BCGaPbY6 (P4mm, No. 99) by PET-OMAD-S (machine-learned potential) (remark: doubtful: the cell and its end members may not have kept one structure) -> ΔH_mix relative to Y6GaB2Pb (P4/mmm) and Y6GaC2Pb (P4/mmm) -0.435 meV/atom